| compound | space group | system | functional | remark | result |
|---|---|---|---|---|---|
| chromium arsenide | - | thin (010)-oriented layer, ~7 Å thick | PBE | - | DOS within ~0.2 eV of EF 0.703 states/eV per atom; spin polarization P close to the Fermi level 45.57 %; max. atomic spin moment ms 2.799 μ_B |
| trigonal CoNiAsSb(11-20) | P3m1, trigonal | film 5.6 angstroms in thickness | PBE | - | DOS within ~0.2 eV of EF 0.647 states/eV per atom |
| HfMoSi | Pnma | (001) surface, 4.1 Å film | PBE | - | DOS within ~0.2 eV of EF 0.932 states/eV per atom |
| cubic Li2PtSb(110) | F-43m, cubic | film 4.5 angstroms in thickness | PBE | - | DOS within ~0.2 eV of EF 0.415 states/eV per atom |
| tetragonal tungsten disilicide(001) | - | film 3.9 angstroms in thickness | PBE | - | DOS within ~0.2 eV of EF 1.117 states/eV per atom |
| rock-salt lanthanum monotelluride(001) | Fm-3m, cubic | film 19.5 angstroms in thickness | LDA | - | DOS within ~0.2 eV of EF 0.787 states/eV per atom |
| monoclinic HfZr2Se5Te | Cm, monoclinic | - | PBE+D3(BJ) | doubtful: the average over energy may be far from the value at the Fermi level itself, and can even change the other way | DOS within ~0.2 eV of EF 0.145 states/eV per atom |
| InSn | C2/m | (010) surface, 6.6 Å film | PBEsol | doubtful: the k-mesh, or the interpolation on it, may be too coarse | DOS within ~0.2 eV of EF 0.467 states/eV per atom |